| crystal | space group | functional | result |
|---|---|---|---|
| Ba₆SbPo₂I₃ | C2/m, #12 | r2SCAN+rVV10 | average Bader charge of Ba 1.28 e; average Bader charge of Sb -1.94 e; average Bader charge of Po -1.46 e; average Bader charge of I -0.94 e |
| ScTiTaO₆ | P4₂nm, #102 | r2SCAN shifted to the HSE06 gap | refractive index for 589 nm light polarised normal to the c axis 2.25; nc(589 nm) 2.37 |